Computed values

| crystal | case | method | remark | height of the film's outermost O atom relative to its last cation plane [Å] |
|---|---|---|---|---|
| wurtzite Al$_{0.67}$Sc$_{0.33}$N(0001) capacitor with short-circuited Pt(111) electrodes | 8 cation planes thick, ordered alloy with zigzag chains of the rarer cation, fcc Pt strained to fit the film, abrupt single-domain model, with 1/3 N removed and 1/3 O added for each outermost cation at its top interface, polarized away from the top interface, at the interface that the polarization points away from | r2SCAN+rVV10 | not checked against measurements | -0.07 |